## bare GaN(101̄0) surface, surface Ga atom (bonded to 3 N, and to O of the adsorbate; level with the adsorbate-free surface's top heavy atom) beside intact adsorbed EtOH, θ = 1.01 nm⁻²
r2SCAN ΔSCF on r2SCAN+rVV10 geometries results
remark: its lab check passed, but had no case like this; at best metastable, as a reacted form is lower
ΔE_B(Ga 2p3/2) relative to the substrate line: 0.29 eV
initial-state term of ΔE_B(Ga 2p3/2) relative to the substrate line: 0.03 eV
ΔBE_final(Ga 2p3/2) vs. substrate peak: 0.26 eV

## clean C54 TiSi₂(001) surface, Ga atom (in C2H6Ga; bonded to 2 C, and to 2 Si and 2 Ti of the surface) of reacted GaMe3 (split into C2H6Ga (on Si and Ti) and CH3 (on Si and Ti)), θ = 0.64 nm⁻²
r2SCAN ΔSCF on r2SCAN+rVV10 geometries results
remark: not checked against measurements; the thin slab distorts; the surface is metastable, as it has a lower form; other products may be lower
core-level Ga 2p3/2 binding-energy shift (relative to Ga bonded to 3 C in gaseous GaMe3, after adding the adsorbate-free surface's work function): -2.70 eV
initial-state part of the Ga 2p3/2 shift (relative to Ga bonded to 3 C in gaseous GaMe3, after adding the adsorbate-free surface's work function): 0.65 eV
final-state (screening) part of the Ga 2p3/2 shift (relative to Ga bonded to 3 C in gaseous GaMe3, after adding the adsorbate-free surface's work function): -3.35 eV